First-principles data

At the PBEsol on rescaled r2SCAN geometries level, the Mg-C pair (Mg on Ru's site and interstitial C) in Ru (P63/mmc) (96-site supercell, 3.29 Å apart, sharing 3 host neighbours, C beside 6 Ru) (remark: not checked against measurements; the interaction reaches far, so further shells and periodic images may matter) shows a binding energy of the complex (positive if association is favoured) of 0.242 eV.

According to RPBE on rescaled r2SCAN geometries, the substitutional Cl-S pair (both on Mo sites) in Mo (No. 229) (periodic simulation cell of 108 sites) (remark: the same calculation in r2SCAN missed its lab check on indium's pairs in Cu and Ag; the two sharing one site, which wasn't tried, may be lower) has a maximum binding energy among the configurations examined (attraction positive) of 0.782 eV.